Hf3TiC2Sb2 (space group P3m1) by r2SCAN -> nearest neighbours (Ti–C) 2.22 Å, nearest neighbours (Hf–C) 2.28 Å, nearest neighbours (Ti–Sb) 2.86 Å, nearest neighbours (Hf–Sb) 2.98 Å
Ni25Si9 (space group P-3) by r2SCAN -> nearest neighbours (Ni–Si) 2.24 Å, nearest neighbours (Ni–Ni) 2.41 Å
tetragonal Fr1 K1 S1 (space group P4/nmm) by r2SCAN+rVV10 -> nearest neighbours (K–S) 3.13 Å, nearest neighbours (Fr–S) 3.47 Å
rhombohedral Br6 Hg1 K2 Zn1 (space group R3) by r2SCAN+rVV10 -> nearest neighbours (Zn–Br) 2.35 Å, nearest neighbours (Hg–Br) 2.57 Å, nearest neighbours (K–Br) 3.23 Å